compound & space group & theory & result \\
\hline
YTiNbIr$_{2}$ & I$\bar{4}$m2, no. 119 & hybrid DFT (HSE06) & density of states within about 0.2 eV of the Fermi energy 0.505 states/eV per atom; modulus of rigidity (Hill average) 53.98 GPa; Young's modulus (Voigt–Reuss–Hill average) 146.7 GPa; elastic stiffness c11 252.8 GPa; elastic stiffness c12 124.7 GPa; elastic stiffness c13 136.5 GPa \\
RhPd$_{4}$Zn$_{5}$ & P4/mmm, no. 123 & LAK & density of states within about 0.2 eV of the Fermi energy 0.253 states/eV per atom \\